Compound	Symmetry	System	Method	Remark	Result
amorphous multicomponent oxide with In, Ga and Zn cations in a mole ratio of 2:1:1	-	O atom (bonded to 1 Ga and 2 Zn; 2.87 Å from the defect) at an O vacancy holding one H (charge -1; as H on metal; the missing O was bonded to 3 In and 1 Zn; nearest metals Zn at 1.9 Å, In at 2.2 Å, In at 2.2 Å, In at 2.8 Å and Zn at 3.5 Å)	LAK on r2SCAN geometries	such values missed their lab check; a learned potential made the glass; it may ionize in a larger cell; metals trap two of the electrons, and in HSE06 such forms are almost never as stable as charge +1	quadrupole coupling C_Q of ¹⁷O -4.72 MHz
single oxygen vacancy with 2 extra H near the amorphous SiO2/amorphous InGaZnO4 heterointerface (model 2)	-	0.4 Å into the amorphous SiO2 from interface 1	TASK	one site in one model; shallow levels aren't counted; the passivant doesn't stay bonded at the defect; includes a wider rearrangement of the stack; its depth differs with its charge	stable charge with the Fermi level at the VBM of amorphous InGaZnO4 4 e; stable charge with the Fermi level at the CBM of amorphous InGaZnO4 0.00 e
cobalt disilicide	Fm-3m, cubic	fluorite-type structure, in compression along [100], other stresses relaxed	r2SCAN	-	volume change (at 12% compressive strain) -3.6 %
bimolecular gas-phase insertion step SiF2 + MoO2Cl2 → MoO2(SiClF2)Cl	-	-	r2SCAN-D4//ωB97X-D3(BJ)	the same calculation in ωB97M-V missed its lab check on transition metals' reaction enthalpies; a species has a lower, rearranged form	reaction enthalpy at 298 K -115.2 kJ/mol
*C2H5 → *CH3CH + *H on the Co/Si-terminated CoSi(100) facet	-	-	harmonic transition-state theory on optB88-vdW//rev-vdW-DF2	the same calculation in rev-vdW-DF2 missed its lab check on barriers	log10 of the forward rate constant in s⁻¹ (200 °C) 8.6; log10 of the forward rate constant in s⁻¹ (300 °C) 9.4; log10 of the forward rate constant in s⁻¹ (400 °C) 9.9; log10 of the backward rate constant in s⁻¹ (300 °C, per site at unit coverages) 12.3
reaction AlCl2(NH3)(g) + e⁻ → AlCl(NH3)(g) + Cl⁻(g)	-	-	r2SCAN-D4//ωB97X-D3(BJ)	not checked against measurements	thermochemical threshold energy at 0 K 0.46 eV
gaseous B(CH2tBu)Cl2	-	name: dichloro(neopentyl)borane	B2GP-PLYP-D3(BJ)//ωB97X-D3(BJ)	-	vertical ionization energy 10.61 eV; adiabatic ionization energy 9.81 eV
molybdenum disilicide	I4/mmm, tetragonal	C11b structure, in biaxial tension in (110), equal strains in the plane, free along its normal	r2SCAN	past the first instability in r2SCAN	strain normal to the plane (at 10% biaxial strain) -2.9 %; strain normal to the plane (at 12% biaxial strain) -3.5 %; strain normal to the plane (at 14% biaxial strain) -4.2 %; strain normal to the plane (at 16% biaxial strain) -5.0 %; strain normal to the plane (at 18% biaxial strain) -6.1 %
bare (0001)-oriented ruthenium surface	-	ordered monolayer of the thiol C11H24OS (R-SH → RS* + ½ H2, R = 11-hydroxyundecyl), 4.54 molecules per nm², 2 per cell	r2SCAN+rVV10 on rev-vdW-DF2 geometries	not checked against measurements	reaction energy per molecule (from the uncoated surface and the gas, negative if favourable) -3.30 eV; work function of the uncoated surface 5.16 eV
fluorinated rutile TiO2(110) surface (5.2 terminal F/nm², 5.2 bridging F/nm²)	-	-	r2SCAN ΔSCF on r2SCAN+rVV10 geometries	its lab check passed, but had no case like this; one of several forms of this termination; the surface is metastable, as it has a lower form	core-level O 1s binding energy (interior line, about 5 Å deep, from the vacuum level, calibrated to one measured line) 537.08 eV
process OsO3(g) + e⁻ → OsO2(g) + O⁺(g) + 2e⁻	-	-	PBE0-D3(BJ)//ωB97X-D3(BJ)	not checked against measurements	thermochemical threshold energy at 0 K 19.83 eV
the gas-phase protolysis WCl5 + HI → WCl4I + HCl	-	-	CCSD(T)//ωB97X-D3(BJ)	the same calculation in ωB97M-V missed its lab check on transition metals' reaction enthalpies; strong spin-orbit coupling is left out	reaction enthalpy at 298 K -11.3 kJ/mol
rutile TiO2 with 2 Ti replaced by Al and 1 oxygen vacancy in a supercell of 16 formula units	-	lowest arrangement found, (101) film at +1% biaxial strain, space group P1, the ideal rutile cell's axes	PBEsol	not checked against measurements; the rutile cell can't hold a distortion that may lower it; for one orientation of the dopants; undoped rutile TiO2 comes out much too soft; includes local shifts around the defects	mean polar displacement of Ti along a 0.028 Å; mean polar displacement of Ti along b 0.031 Å; mean polar displacement of Ti along c 0.049 Å
coherently strained AlAs on GaAs(001)	-	As atom (bonded to 4 Al at 2.46 Å; 7.8 Å into the AlAs from the interface) in a stack	HSE06 ΔSCF	atoms' shifts narrowly missed their lab check; one small model of the interface; includes this model's interface dipole	core-level As 3d binding-energy shift (relative to the mean line inside the GaAs) -0.09 eV
[001] symmetric tilt boundary Σ17(410) in Rh (fcc)	-	-	RPBE	not checked against measurements	work of separation 3.05 J/m²
C	Fd-3m	interstitial Mg, neutral	PBEsol (partly with r2SCAN force constants) + T-matrix and Boltzmann transport	the same calculation in r2SCAN missed its lab check; from a small supercell, whose images affect the defect strongly	threshold defect concentration (lowering the lattice thermal conductivity at 300 K by 10%) 1.1e+18 cm⁻³; threshold defect concentration (lowering the lattice thermal conductivity at 300 K by 50%) 1.3e+19 cm⁻³
wurtzite AlN	P63mc	N on Al's site, charge +1, spin 1/2, about Cs symmetry, nucleus: N with 3 N at 1.44 to 1.45 Å, part of the defect and with the most spin	r2SCAN on HSE06 geometries	in a test radical the isotropic part was over 25% off the all-electron value	isotropic ¹⁴N hyperfine coupling a 107 MHz; axial ¹⁴N hyperfine coupling b (A∥ = a + 2b) 33.3 MHz
polar orthorhombic (Pca21) Hf0.5Zr0.5O2 with Ti on 9.38% of the cation sites	-	stress-free, one quasi-random Zr15Hf14Ti3O64 cell	r2SCAN	not checked against measurements	mean optical permittivity 5.02
Sc2Ru12P7	P-6	r2SCAN structure	r2SCAN + SOC + Boltzmann transport with a constant relaxation time	the same calculation in r2SCAN missed its lab check on Hall coefficients for a constant mean free path; so anisotropic that a polycrystal's value can lie far from the mean	ordinary weak-field Hall coefficient at 295 K (negative if electron-like) (field along a) 1.25 ×10⁻¹⁰ m³/C; ordinary weak-field Hall coefficient at 295 K (negative if electron-like) (field along c) 5.04 ×10⁻¹⁰ m³/C; ordinary weak-field Hall coefficient at 295 K (negative if electron-like) (averaged over directions) 2.52 ×10⁻¹⁰ m³/C
amorphous SiO2 surface at a coverage of 4.1 Si-CH3 groups per nm²	-	F atom (in F2N; bonded to N; one of 2 alike) of reacted NF3 (split into CH3F2N (with CH3 from the slab, with no bond to the surface) and F (on Si)), coverage 0.69 per nm²	r2SCAN on r2SCAN+rVV10 geometries	one small patch, and a learned potential made the glass; other products may be lower	Bader charge of F (ground state) -0.36 e; Bader charge of F (with the core hole, counting its charge) 0.18 e; adsorbate's gain of Bader electrons with the core hole (which overstates the charge transfer) 0.26
amorphous ternary oxide containing indium and zinc in a mole ratio of 1 to 2	-	O atom (neighbours Zn at 1.93 Å (which has 4 O), Zn at 2.00 Å (4 O), Zn at 2.17 Å (4 O), In at 2.23 Å (4 O); 2.59 Å from the defect) at interstitial H (charge -1; as H on metal; nearest metals Zn at 1.6 Å, In at 1.9 Å, Zn at 2.7 Å, Zn at 2.8 Å and Zn at 2.8 Å)	r2SCAN ΔSCF	not checked against measurements; a learned potential made the glass; the structure isn't a minimum in HSE06; usually not the lowest form at this charge; without the cell's charged background, about 0.2 eV higher per unit of positive charge	core-level O 1s binding-energy shift (relative to its element's mean in the defect-free film) 0.23 eV
monoclinic hafnium oxide	-	Si-on-Hf substitution neighboring an O vacancy, in its lowest form at each charge	HSE06	the supercell may bias an open shell's anisotropy; not checked against measurements	slope of the formation energy with tensile biaxial strain in the (001) plane (charge -1, Fermi level at the valence band top) -49 meV/%; slope of the formation energy with tensile strain under uniaxial stress along [100] (charge -1, Fermi level at the valence band top) -87 meV/%
intrinsic stacking fault on (111) in a random diamond-cubic Si0.833Ge0.167 alloy	-	without segregation	r2SCAN	this method missed its lab check	fault energy 56.4 mJ/m²
reaction in water in which H2O2, acting with the H3O⁺ cation, oxidizes the Si–Ge bond of SiH2(GeH3)-GeH3 (a molecular model of SiGe)	-	3 further explicit waters, etchant at 1 mol/L, its parts already together, one-step oxidation	PBE0-D3(BJ)/SMD//B3LYP-D4	this method missed its lab check; the change with temperature is unreliable; ωB97M-V's barriers for Ge and SiGe are far above those from measured etch rates	log10 of the Eyring rate per bond in s⁻¹ (80 °C, 1 mol/L of preassociated etchant) -6.5